Computed values

Q: What does r2SCAN give for caesium dihydrogen arsenate (space group P21/m) (remark: doubtful)?
A: The hole effective mass (harmonic mean over directions) is 5.565 m_e.

Q: What does RPBE give for In2PBr (space group Pmn21)?
A: The hole effective mass (harmonic mean over directions) is 0.421 m_e.

Task: estimate the PBEsol result for ordered In0.4Al0.6Sb (space group Imm2).
Answer: hole effective mass (harmonic mean over directions) 0.282 m_e

Q: What does PBEsol give for Pb2GeSi3C6 (space group P31m)?
A: The hole effective mass (harmonic mean over directions) is 0.427 m_e, the Voigt–Reuss–Hill shear modulus is 117.7 GPa, the aggregate Young's modulus Y (VRH) is 285.5 GPa, the ω_max(Γ) of the simulation cell is 810.5 cm⁻¹, the alloy formation enthalpy from the P3m1 parent compounds GeSiC2 and PbSiC2 is -5.270 meV atom⁻¹ and the Voigt-Reuss-Hill Poisson ratio ν_VRH is 0.213.

Task: estimate the mBJ result for Sc3In3Y2N8 (space group Pm) (remark: doubtful).
Answer: hole effective mass (harmonic mean over directions) 0.606 m_e

Task: estimate the LDA result for a sheet of alpha-MoO3 (space group Pnma) (2 layers).
Answer: hole effective mass (harmonic mean over directions) 1.135 m_e

Q: What does LDA give for a nanosheet of PtSnS2Se2 (space group P2/m) (2 layers)?
A: The hole effective mass (harmonic mean over directions) is 0.563 m_e.

Task: estimate the PBE result for ordered Sc0.25Al0.75N (space group P-43m).
Answer: hole effective mass (harmonic mean over directions) 2.056 m_e, ω_max(Γ) of the simulation cell 698.8 cm⁻¹ and alloy formation enthalpy from the F-43m parent compounds AlN and ScN 84.26 meV atom⁻¹